Hf4ZrN5 (Immm) | DFT (r2SCAN) | formation energy -2.0 eV/atom
hexagonal InGaO3 (P63/mmc) | DFT (PBEsol) | formation energy -1.8 eV/atom